DFT results

| Compound | Case | Method | Remark | Result |
|---|---|---|---|---|
| EtOH adsorbed on aminated monoclinic HfO2(001), with 3.8 bridging NH2 and 3.8 bridging OH per nm² | coverage 0.95 × 10¹⁴ cm⁻², molecular state | RPBE-D3//r2SCAN+rVV10 | not checked against measurements; the surface is metastable, as it has a lower form | adsorption energy E_ads (negative = exothermic) -0.81 eV |
| Ru(PhEt)(chd) adsorbed on Ru(10-15) | PhEt: ethylbenzene, chd: 1,3-cyclohexadiene | rev-vdW-DF2 | this method missed its lab check; a bond is so stretched that an adsorbate may be little more than its pieces; some starts fell apart, so it may be short-lived | E_ads (negative if bound) -5.54 eV; formation energy E_f with respect to solid ruthenium and gaseous CH4 and H2 9.31 eV |